Simulation summary

Compound & System & Theory & Remark & Upper limit of log10 k∞ (k∞ in s⁻¹) at 200 °C & Upper limit of log10 k∞ (k∞ in s⁻¹) at 300 °C & Upper limit of log10 k∞ (k∞ in s⁻¹) at 400 °C \\
\hline
gas-phase reaction TeCl(SMe) → TeCl + SMe & - & a collision-limit estimate on ωB97M(2)//PBE0-D3(BJ) & not checked against measurements; spin-orbit coupling is treated only roughly & -6.8 & -2.6 & 0.3 \\
gas-phase reaction Mg(dmae)2 → Mg(dmae) + dmae & dmae: 2-dimethylaminoethoxo & a collision-limit estimate on r2SCAN-D4//PBE0-D3(BJ) & not checked against measurements & -27.3 & -18.8 & -12.8 \\